Computed values

[PET-OMat-S (machine-learned potential)] monoclinic Ba₅Cd (C2/m): lowest optical phonon at the zone centre (negative if imaginary) = 27.16 cm⁻¹